Simulation summary

Compound & System & Functional & Remark & Binding energy offset of the nickel 2p3/2 photoemission peak from the substrate's own peak [eV] \\
\hline
clean NiSi(010) (Pnma setting, b the shortest axis) & surface Ni atom (bonded to 4 Si, and to Cl and Mo of the adsorbate; 0.4 Å above the adsorbate-free surface's top heavy atom) beside intact adsorbed MoO2Cl2, coverage 0.89 per nm² & RPBE ΔSCF on r2SCAN+rVV10 geometries & its lab check passed, but had no case like this; the thin slab distorts; the surface is metastable, as it has a lower form & -0.81 \\